Calculated properties

We ran r2SCAN+rVV10 on a gain peak (mostly the As-H stretch of AsH2 bonded to Si) in the infrared difference spectrum (after less before, reacting groups only, field normal to the surface, 20 cm-1 line width) of the step AsH3(g) → AsH2* + H* (at neighbouring atoms of two dimers in one row (bare Si and bare Ge)) on clean (2 × 1) Si(001) surface (computational cell 2.4 nm² in area) (remark: the product may have lower forms) and found that its harmonic wavenumber is 2154 cm-1.